| compound | case | functional | remark | A_iso(⁶⁹Ga) [MHz] | axial hyperfine coupling constant b of ⁶⁹Ga (with A∥ = a + 2b) [MHz] |
|---|---|---|---|---|---|
| wurtzite gallium nitride | substitutional Rh on the Ga site, charge -1, spin 3/2, about C3v symmetry, nucleus: Ga with 4 N at 1.95 Å, 5.19 Å from the atom with the most spin | r2SCAN on HSE06 geometries | the isotropic part lacks core polarization; in a test radical the isotropic part was over 25% off the all-electron value | 7.22 | 0.49 |